Within MACE-MPA-0 (machine-learned potential), Ti₃Pt₃Si₂Ge (P6̄, No. 174) is found to have a ΔH_f of -0.9 eV atom⁻¹.
Within LDA, Tl₃PoF (Pm3̄m, No. 221) is found to have a ΔH_f of -0.9 eV atom⁻¹.